[DFT-PBE] NbO5Ta (space group #107): formation energy = -2.67 eV/atom
[DFT-PBEsol] C2MoSi (space group #156), under biaxial strain of +0.75% in the (0001) plane: density of states within about 0.2 eV of the Fermi level = 0.439 states/eV per atom
[SevenNet-0 (machine-learned potential)] Ba2PbNb3O9 (space group P4/mmm) (remark: without LO-TO splitting): highest zone-center phonon = 500 cm-1
[DFT-PBEsol] BiCoCuSn (space group #156): lowest optical phonon at the zone centre (negative if imaginary) = 114.5 cm⁻¹